First-principles data

Crystal & Space group & System & Theory & Remark & Mean electron mass [electron masses] \\
\hline
CuGeNO & Pmc21 & - & rev-vdW-DF2 & - & 0.51 \\
SrAuSbTe$_{3}$ & P2$_{1}$/m, #11 & - & r2SCAN & - & 0.25 \\
Ag$_{6}$AsPO$_{6}$ & R3, #146 & - & r2SCAN+D4 & - & 0.76 \\
Y$_{2}$S$_{2}$Se & Immm, #71 & - & PBEsol & - & 0.42 \\
BaSr$_{3}$Sn$_{2}$Te$_{6}$ & P1, #1 & - & r2SCAN & doubtful & 0.25 \\
BiSb$_{3}$Se$_{4}$Te$_{2}$ & Cm, #8 & - & LDA & - & 0.11 \\
WMo2SSe5 & Cm & sheet, 2 layers & LDA & doubtful & 0.69 \\
Sc$_{2}$O$_{2}$ClBr & Pmm2, #25 & 2D slab, 3-layer & HISS & - & 1.17 \\